(001) MgHf2O5 surface (space group Cmcm, #63), slab thickness = 15.5 Å | DFT (r2SCAN) | electron affinity (EA) 1.42 eV
NaCl, (110) film, about 8 Å thick, with Li for the outermost Na | DFT-PBE | electron affinity (EA) 2.34 eV